Calculated properties

Q: What does r2SCAN+rVV10 give for N2 adsorbed on Ru(0001), with a full layer of H in fcc hollows (coverage 0.99 per nm², intact)?
A: The net Bader charge of the adsorbate is -0.01 e and the adsorbate-induced work-function shift, Δφ is -0.02 eV.